Within r2SCAN meta-GGA, Y6GeC2S3 (C2/m) is found to have a resistivity times mean free path along worst axis of 115 ×10⁻¹⁶ Ω m².

Within r2SCAN meta-GGA, tetragonal In4 Mg3 (I4/mmm, no. 139) is found to have a resistivity times mean free path along worst axis of 11.7 ×10⁻¹⁶ Ω m².

monoclinic Pd1 Si1 Te4 (C2/m, no. 12) was studied in r²SCAN+rVV10, where its resistivity times mean free path along worst axis equals 86.8 ×10⁻¹⁶ Ω m².

Sc3Ru2Si3 (Cmcm) was studied in r2SCAN meta-GGA, where its resistivity times mean free path along worst axis equals 56.1 ×10⁻¹⁶ Ω m².